Simulation summary

Q: What does PBE give for Er2CuSi3 [Fmmm]?
A: The ΔE$_f$ is -0.71 eV/atom.